Computed values

Ti(C5H5)Cl3(ad) + AlH(CH₃)₂(ad) → Ti(C5H5)Cl2(ad) + AlH(CH₃)₂Cl(ad) on γ-TiAl(110) (Al-terminated) by rev-vdW-DF2 (remark: DFT didn't follow the whole path) -> Ti–Cl distance in the transition state, breaking bond 2.44 Å, dTS(Cl-Al), forming bond 3.48 Å, imaginary frequency of the transition state (magnitude, rigid slab) 68 cm-1, net charge on the adsorbate at the saddle point (Bader partitioning) -1.62 e, ZPE correction to Ea,fwd 0.03 eV
a-In–Ga–Zn–O with cation ratio In:Ga:Zn = 10:1:1, O atom (neighbours Ga at 1.88 Å (which has 4 O), In at 2.14 Å (6 O), In at 2.22 Å (5 O), In at 2.24 Å (6 O)), defect-free, quenched sample 1, 1 eV broadening, energy scale calibrated to ZnO's measured peak by r2SCAN with half a core hole (remark: not checked against measurements; a learned potential made the glass) -> O K-edge absorption cross section at the 1st of 2 peaks 1.08 Mb, O K-edge XAS peak cross-section (peak 2 of 2) 1.06 Mb
the gas-phase ion-pair formation e⁻ + SiH2Cl2 → SiHCl2⁺ + H⁻ + e⁻ by B2GP-PLYP-D3(BJ)//ωB97X-D3(BJ) (remark: not checked against measurements) -> thermodynamic energy threshold E_thr at 0 K 11.05 eV
one Ir atom on free-standing monolayer 1T-PtS2 with one S vacancy in the upper face by RPBE on r2SCAN+rVV10 geometries (remark: not checked against measurements; from below, a trap on the path costs more to leave) -> energy barrier for penetration through the sheet from above, measured from the landing site 2.10 eV, through-sheet diffusion barrier from below, starting at the landing site 0.96 eV
cyclo[CH2CH2CHCHCH] adsorbed on Ru/Si-terminated CsCl-type RuSi(110) by r2SCAN+rVV10//rev-vdW-DF2 (remark: the same calculation in rev-vdW-DF2 missed its lab check) -> formation energy referenced to gas-phase CH₄ and H₂ 4.99 eV
Al-terminated NiAl(100) with one Al atom in the surface plane replaced by P by rev-vdW-DF2 (remark: this method missed its lab check on pure metals; the clean slab may be magnetic; metastable, as the impurity lies lower away from the site) -> substitutional impurity formation energy (μ_P set by gaseous PH₃ minus 3/2 H₂, μ_Al by bulk solid Al) -0.33 eV
Bi monomer on Ti(0001), unreacted with the surface by DFT (PBEsol) (remark: the same calculation in r2SCAN+rVV10 missed its lab check; the program warned about an electronic state; the slab's magnetism may be an artefact) -> energy required to remove the adatom from the surface to vacuum as a free atom 4.48 eV
hydroxylated α-Al2O3(0001), with 15.3 bridging OH per nm², band of the bend of OH bonded to two Al (the 3rd highest in wavenumber of 4 such; 2 modes per cell) at the reacting site after the step O-H* + Hf(MeCp)2Me(OMe) → O-Hf(MeCp)2(OMe)* + CH4, 1.4 nm² cell by DFT (PBEsol) (remark: not checked against measurements; the product may have lower forms; less sure, as it couples to atoms that were held; rough, from few k-points) -> sum of the two in-plane components of the infrared intensity per cell 450 km/mol
bilayer of α-In2Se3-type Ga2S3 (fourfold side down) on α-In2Se3-type Ga2S3 (fourfold side up) sliding from AcBbA BaAcB to AcBbA CbBaC stacking, sites lettered from the bottom, anions in capitals by rev-vdW-DF2 (remark: not checked against measurements; sensitive to the choice of valence shells; a change to the β form may be easier than sliding) -> sliding barrier (out of AcBbA CbBaC stacking) 15.34 meV per unit cell, sliding barrier per area (out of AcBbA CbBaC stacking) 1.354 meV/Å², sliding barrier (out of AcBbA BaAcB stacking) 12.81 meV per unit cell
cubic lithium copper germanide (LiCu₂Ge) [Fm3̄m] by DFT (PBEsol) (remark: not checked against measurements) -> SF, summed over both spins 33.2 Å⁻², ⟨vF⟩ 11.1 ×10⁵ m/s, g(EF), electronic density of states per atom at the Fermi level 0.230 states/(eV atom)
bare Mo(110), C atom (bonded to H, 2 C and Hf; one of 5 alike) of intact adsorbed HfCp(NMe2)3, coverage 0.89 per nm² by RPBE ΔSCF on r2SCAN+rVV10 geometries (remark: not checked against measurements; the hole is probably overscreened in this small cell; a charge-transfer final state, so the main line may lie higher) -> core-level C 1s binding-energy shift (relative to C bonded to H, 2 C and Hf in gaseous HfCp(NMe2)3, after adding the adsorbate-free surface's work function) -0.15 eV
CoCp(CO) adsorbed on Al/Co-terminated CoAl(110) by rev-vdW-DF2 (remark: this method missed its lab check) -> formation energy relative to Co(s), CH₄(g), H₂O(g) and H₂(g) 5.65 eV
a-In–Ga–Zn–O with cation ratio In:Ga:Zn = 3:1:1, O atom (neighbours Ga at 1.85 Å (which has 4 O), In at 2.15 Å (6 O), In at 2.18 Å (6 O); 3.21 Å from the defect) at an O vacancy (charge 0; the missing O was bonded to 2 In and 1 Ga; nearest metals Ga at 1.6 Å, In at 1.9 Å, In at 2.6 Å, In at 3.5 Å and In at 3.7 Å), 1 eV broadening, energy scale calibrated to ZnO's measured peak by LAK with a full core hole on r2SCAN geometries (remark: such values missed their lab check; a learned potential made the glass; it may ionize in a larger cell) -> O K-edge onset energy (σ = 0.25 Mb) 531.84 eV, O K-edge XAS intensity-weighted average energy (IWAE, 528–548 eV) 538.28 eV, O K-edge NEXAFS peak position (1st of 3) 533.5 eV, photon energy of O K-edge absorption peak 2 of 3 536.2 eV, O K-edge absorption peak energy (3rd of 3 peaks) 538.2 eV
β-Si₃N₄, point defect Sb_{N}, on the N site with 3 Si neighbours at a mean 1.74 Å, net spin 1 μB at charge +3 and 0 μB at charge +2, in a metastable form at charge +2 by DFT (r2SCAN) (remark: it has rearranged away from the named sites; such barriers missed their lab check, and real ones can be far lower) -> classical thermal barrier for hole capture from the 1D configuration-coordinate model, starting charge state +2 0.18 eV, Marcus barrier for hole capture in charge state +2 0.18 eV
amorphous InGaZnO4 (cooled at 270 K/ps), Zn atom (bonded to 4 O; 2.86 Å from the defect) at an O vacancy (charge +2; the missing O was bonded to 1 In, 1 Ga and 2 Zn; nearest metals Ga at 2.2 Å, In at 2.4 Å, Zn at 2.7 Å, Zn at 2.9 Å and Ga at 3.3 Å) by DFT (r2SCAN) (remark: such values missed their lab check; a learned potential made the glass) -> ⁶⁷Zn NMR quadrupolar coupling parameter C_Q 23.6 MHz, EFG asymmetry parameter η 0.49
clean W(110) surface, Mo(CO)6 adsorbed on a full inhibitor layer of 3-hexyne (bound by hexyne → C6H9* + ½ H2; 3.4 per nm²), 1.48 nm² cell by r2SCAN+rVV10 (remark: not checked against measurements) -> molecular adsorption energy, E(surface + molecule) − E(surface) − E(molecule) -0.48 eV
(La, Na) co-doped Ruddlesden-Popper Sr₂TiO₄ (1 La and 1 Na on Sr sites per 4 formula units), lowest arrangement found, stress-free, space group Cm, the ideal Ruddlesden-Popper cell's axes a ≤ b by r2SCAN+rVV10 (remark: not checked against measurements; the cell is polar, so this may be a frozen ferroelectric's response; includes local shifts around the defects) -> ionic polarisation (point-charge model, formal valences) 4.2 μC/cm2
a-Ga-Zn-O (cation ratio Ga:Zn = 2:1), Zn atom (with a share of the trapped electrons; neighbours O at 1.94, 1.97 and 1.99 Å; nearest metal Ga at 2.49 Å; 2.74 Å from the defect) at interstitial H (charge -1; as a hydroxyl; nearest metals Ga at 2.5 Å, Ga at 2.5 Å, Zn at 2.6 Å, Zn at 2.7 Å and Ga at 3.1 Å) by LAK ΔSCF on r2SCAN geometries (remark: not checked against measurements; a learned potential made the glass; metals trap two of the electrons, and in HSE06 such forms are almost never as stable as charge +1; includes a lasting rearrangement of the glass; without the cell's charged background, about 0.2 eV higher per unit of positive charge) -> Zn 2p chemical shift in binding energy, referenced to the average of all Zn sites in the defect-free film 0.09 eV
monoclinic P21/c Hf₀.₅Zr₀.₅O₂ with 12.5% cation-site Sm doping and 3.12% of O sites vacant for charge compensation, stress-free, one quasi-random Hf14Zr14Sm4O62 cell by r2SCAN+rVV10 -> effective coordination number (ECN) of Sm 6.7, mean bond length at Sm sites 2.332 Å, effective coordination number (ECN) of Hf 6.5, mean bond length at Hf sites 2.121 Å, effective coordination number (ECN) of Zr 6.5, mean bond length at Zr sites 2.139 Å
Ni_5 on the α-cristobalite SiO₂(101) surface, surface F concentration 4.9 nm⁻², lowest heaped or upright form by r2SCAN+rVV10 -> minimum intra-cluster Ni-Ni bond length 2.23 Å, d_min to surface O 1.92 Å, Bader charge transfer from the cluster to the support (positive when the cluster loses electrons) 0.68 e, net Hirshfeld spin moment of the cluster 4.1 Bohr magnetons, binding energy of the cluster to the surface, relative to the free cluster in the same frozen geometry (positive if bound) 1.84 eV
clean Ru(0001) surface, band of the C-H stretch of CH bonded to two C and Ru (the higher in wavenumber of 2 such; 3 modes per cell) at the reacting site after the step aniline → NHPh* + H* (aniline dissociates at a bond to H), 1.0 nm² cell by DFT (PBEsol) (remark: such values missed their lab check in r2SCAN+rVV10; the product may have lower forms) -> harmonic freq. (intensity-weighted avg.) 3062 cm-1
a-In-Zn-O (cation ratio In:Zn = 5:1), O atom (neighbours Zn at 1.88 Å (which has 4 O), Zn at 1.90 Å (4 O), In at 2.04 Å (3 O); 3.71 Å from the defect) at an O vacancy (charge +1; the missing O was bonded to 1 In and 2 Zn; nearest metals In at 1.7 Å, Zn at 2.1 Å, Zn at 2.7 Å, In at 3.6 Å and In at 3.6 Å) by DFT (r2SCAN) (remark: not checked against measurements; a learned potential made the glass; this form is never the stable one in HSE06) -> ¹⁷O Fermi contact term -24.8 MHz, smallest-magnitude ¹⁷O A-tensor principal component -13.4 MHz, ¹⁷O hyperfine principal value (intermediate in magnitude) -14.0 MHz, ¹⁷O hyperfine coupling Azz (largest-magnitude principal value) -47.0 MHz
InP (F-43m) with S on 3.12% of the P sites (6.1×10²⁰ cm⁻³), periodic array of neutral dopants, at the undoped r2SCAN+rVV10 lattice, no spin-orbit coupling by TASK on r2SCAN geometries (remark: the same calculation in HSE06 missed its lab check; the sampled k-points may miss some valleys) -> absorption-edge blueshift for the pristine host with as many added electrons and a uniform compensating background 0.792 eV, optical effective mass for the same electron doping modelled by a uniform neutralising background instead of dopants 0.281 m_0, Drude plasma frequency of the pristine host with the same electron concentration and a uniform compensating background 1.73 eV
elementary step CH₂N* + * → CH₂* + N* on Cu(111) by RPBE//rev-vdW-DF2 (remark: not checked against measurements) -> reaction energy for separately adsorbed reactants and products 2.02 eV